DFT results

MgSc3Se8Y3 in R-3m, neutral Sc self-interstitial, 30-atom simulation cell by r2SCAN+D3(BJ)-ATM → density of states N(E) averaged over approximately EF ± 0.4 eV 0.438 states/eV per atom
Ta7W5 in Cmmm, Mo substituting for W (next to 7 Ta and 7 W), substituted fraction x = 1/10 by BLYP → density of states N(E) averaged over approximately EF ± 0.4 eV 0.823 states/eV per atom
Zr3RuFe2 in P4/mmm by GGA-PBEsol → elastic modulus C13 111.1 GPa, elastic modulus C33 318.2 GPa, elastic modulus C44 50.22 GPa, largest atomic spin magnetic moment 0.279 μB, ν (Hill average) 0.333, aggregate compressional wave velocity VP 5.624 km/s
Mg3BN3 in P63/mmc, Pd substituting for Mg (3-fold site), 1 in 24 by PET-OMat-S (machine-learned potential) → substitution energy 3.49 eV
C4GaV8 in P-1, neutral C vacancy (site 1 of 2), 26-atom simulation cell by GGA-PBEsol → density of states N(E) averaged over approximately EF ± 0.4 eV 0.789 states/eV per atom
In3Mg3PdRh2 in P-62m, neutral In vacancy, 27-atom supercell, elemental reference states by SCAN+rVV10 (remark: doubtful: it includes the strain energy of another functional's geometry) → E_form 2.13 eV
vanadium dioxide in I41/amd by GGA-PBEsol → density of states N(E) averaged over approximately EF ± 0.4 eV 0.639 states/eV per atom, spin polarization near the Fermi level 89.78 %, largest atomic spin magnetic moment 1.049 μB
CdHgTe2 in P3121, neutral Te vacancy, 36-atom supercell, elemental reference states by mBEEF (remark: doubtful: it includes the strain energy of another functional's geometry) → E_form 0.98 eV
CuGe2SrZn (100) in P4/nmm, thickness t = 8.6 Å by r2SCAN+SOC → workfunction 3.82 eV
ZrTa2MoSiGe in C2 by r²SCAN → mass per unit volume 10.74 g cm⁻³, average distance from each atom to its closest neighbor 2.639 Å, avg. distance from Si to its 10 NNs 2.654 Å, avg. distance from Ge to its 10 NNs 2.654 Å
Ag3GaPd4 (100) in I4/mmm, thickness t = 4.2 Å by r²SCAN → specific surface energy 1.20 J m⁻²
GeMn2 in P-62m by r²SCAN → volume per atom 14.1 Å^3/atom